PET-OMAD-S (machine-learned potential) gives TaW₅ in C2/m a bulk modulus B of 273 GPa.
GFN1-xTB (tight binding) predicts that anatase (TiO₂) has a bulk modulus B of 126 GPa. Experiment gives it a bulk modulus of 183 GPa (anatase).
HSE06 hybrid DFT predicts that BaPdCuGa in R3m has a bulk modulus B of 52 GPa.
DFT (PBEsol) predicts that HgTa₂O₆ in P4₂/mnm has a bulk modulus B of 191 GPa.
SevenNet-0 (machine-learned potential) predicts that ordered Ge₀.₅Sn₀.₅Pb₃C₃ in R3m has a bulk modulus B of 84 GPa.
DFT (PBEsol) predicts that CdYCu₄ in F4̄3m has a bulk modulus B of 117 GPa.
SevenNet-0 (machine-learned potential) predicts that ZnGd₃O in R3̄m (on the lattice of MgGd3O) has a bulk modulus B of 41 GPa.
DFT (PBEsol) predicts that LiSnH in P2₁/m has a bulk modulus B of 26 GPa.
HSE06 hybrid DFT gives KLuTe2 in P63/mmc a bulk modulus B of 30 GPa.
PET-OMat-S (machine-learned potential) gives V₉Mo₄ in R3̄m a bulk modulus B of 198 GPa.
r2SCAN meta-GGA gives Ta4RhSi in I422 a bulk modulus B of 232 GPa.
r2SCAN meta-GGA predicts that Ag₂CdPbS₃Te in Cm has a bulk modulus B of 48 GPa.